First-principles data

| compound | theory | remark | highest optical phonon frequency at Γ [cm⁻¹] |
|---|---|---|---|
| orthorhombic germanium monosulfide | optB88-vdW | without LO-TO splitting | 311 |